Simulation summary

Q: What does r²SCAN with semicore states give for a Zn atom (bonded to 4 O at 1.88 to 2.18 Å) in amorphous In-Zn-O with In:Zn = 1:1 (quenched, defect-free, sample ID 6) (remark: such values missed their lab check; a learned potential made the glass)?
A: The ⁶⁷Zn quadrupole coupling constant (C_Q) is 34.9 MHz.

Q: What does LAK on r²SCAN geometries give for a Zn atom (bonded to 4 O at 1.89 to 2.07 Å) in amorphous Ga-Zn oxide (Ga:Zn = 1:1) (defect-free, quenched sample 7) (remark: such values missed their lab check; a learned potential made the glass)?
A: The ⁶⁷Zn quadrupole coupling constant (C_Q) is 24.0 MHz.

Task: estimate the LAK on r²SCAN geometries result for a Zn atom (bonded to 4 O at 1.90 to 2.06 Å) in amorphous Ga-Zn oxide (Ga:Zn = 1:5) (defect-free, quenched sample 7) (remark: such values missed their lab check; a learned potential made the glass).
Answer: ⁶⁷Zn quadrupole coupling constant (C_Q) -12.3 MHz

Task: estimate the r²SCAN with semicore states result for a Zn atom (bonded to 4 O at 1.90 to 2.00 Å) in amorphous Ga-Zn-O with Ga:Zn = 2:1 (quenched, defect-free, sample ID 4) (remark: such values missed their lab check; a learned potential made the glass).
Answer: ⁶⁷Zn quadrupole coupling constant (C_Q) 17.9 MHz

Task: estimate the DFT (r2SCAN) result for a Zn atom (bonded to 4 O; to 5 O without the defect; 3.69 Å from the defect) at an O vacancy with one H 3.0 Å away (charge -1; as H on metal; the missing O was bonded to 1 In and 3 Zn; the metals nearest to the vacant site are Zn at 1.4 Å, Zn at 1.5 Å, In at 2.1 Å, Zn at 2.5 Å and Zn at 3.2 Å) in amorphous In-Zn-O with In:Zn = 1:3 (remark: such values missed their lab check; a learned potential made the glass; it may ionize in a larger cell; metals trap two of the electrons, and in HSE06 such forms are almost never as stable as charge +1).
Answer: ⁶⁷Zn quadrupole coupling constant (C_Q) 32.5 MHz and quadrupolar asymmetry 0.40

Task: estimate the DFT (r2SCAN) result for a Zn atom (bonded to 4 O; 3.88 Å from the defect) at an O vacancy with one H 4.0 Å away (charge -1; as H on metal; the missing O was bonded to 1 Ga and 2 Zn; the metals nearest to the vacant site are Zn at 1.4 Å, Zn at 1.7 Å, Ga at 2.1 Å, Ga at 3.1 Å and Zn at 3.2 Å) in amorphous Ga-Zn-O with Ga:Zn = 1:2 (remark: such values missed their lab check; a learned potential made the glass; metals trap two of the electrons, and in HSE06 such forms are almost never as stable as charge +1).
Answer: ⁶⁷Zn quadrupole coupling constant (C_Q) -17.9 MHz and quadrupolar asymmetry 0.40

Task: estimate the DFT (r2SCAN) result for a Zn atom (bonded to 4 O; 3.85 Å from the defect) at an O vacancy (charge 0; the missing O was bonded to 1 In and 3 Zn; nearest metals Zn at 1.6 Å, In at 1.6 Å, Zn at 2.2 Å, Zn at 2.8 Å and In at 3.3 Å) in amorphous In-Zn oxide (In:Zn = 1:2) (remark: such values missed their lab check; a learned potential made the glass; it may ionize in a larger cell).
Answer: ⁶⁷Zn quadrupole coupling constant (C_Q) -20.4 MHz and quadrupolar asymmetry 0.19

Q: What does LAK on r²SCAN geometries give for a Zn atom (bonded to 5 O at 1.92 to 2.17 Å) in amorphous indium gallium zinc oxide with an atomic ratio of In:Ga:Zn = 2:3:1 (quenched, defect-free, sample ID 5) (remark: such values missed their lab check; a learned potential made the glass)?
A: The ⁶⁷Zn quadrupole coupling constant (C_Q) is -10.8 MHz.

Q: What does LAK on r²SCAN geometries give for a Zn atom (bonded to 4 O; to 5 O without the defect; 3.88 Å from the defect) at interstitial H (charge -1; as a hydroxyl; nearest metals Zn at 2.3 Å, Zn at 2.3 Å, Zn at 2.6 Å, In at 2.6 Å and In at 2.6 Å) in amorphous In-Zn-O with In:Zn = 1:5 (remark: such values missed their lab check; a learned potential made the glass; metals trap two of the electrons, and in HSE06 such forms are almost never as stable as charge +1)?
A: The ⁶⁷Zn quadrupole coupling constant (C_Q) is -21.1 MHz.

Task: estimate the DFT (r2SCAN) result for a Zn atom (bonded to 4 O; 3.74 Å from the defect) at two interstitial H from a split H2 (charge 0; as one H on metal and a hydroxyl; the metals nearest to either H are Zn at 1.7 Å, Zn at 1.8 Å, In at 2.7 Å, Zn at 2.7 Å and Zn at 2.7 Å) in amorphous indium gallium zinc oxide with an atomic ratio of In:Ga:Zn = 5:1:6 (remark: such values missed their lab check; a learned potential made the glass).
Answer: ⁶⁷Zn quadrupole coupling constant (C_Q) 18.4 MHz and quadrupolar asymmetry 0.33

Task: estimate the HSE06 on r²SCAN geometries result for a Zn atom (neighbours O at 1.91, 1.95, 2.12, 2.24 and 2.31 Å; nearest metal Zn at 2.67 Å; 3.49 Å from the defect) at an O vacancy (charge +2; the missing O was bonded to 3 In and 1 Zn; nearest metals In at 2.3 Å, In at 2.3 Å, In at 2.4 Å, Zn at 2.8 Å and Zn at 3.3 Å) in amorphous indium gallium zinc oxide with an atomic ratio of In:Ga:Zn = 2:1:3 (remark: such values missed their lab check; a learned potential made the glass).
Answer: ⁶⁷Zn quadrupole coupling constant (C_Q) -16.5 MHz and quadrupolar asymmetry 0.57

Q: What does LAK on r²SCAN geometries give for a Zn atom (bonded to 4 O at 1.86 to 2.01 Å) in amorphous indium gallium zinc oxide with an atomic ratio of In:Ga:Zn = 1:3:2 (quenched, defect-free, sample ID 6) (remark: such values missed their lab check; a learned potential made the glass)?
A: The ⁶⁷Zn quadrupole coupling constant (C_Q) is -23.4 MHz.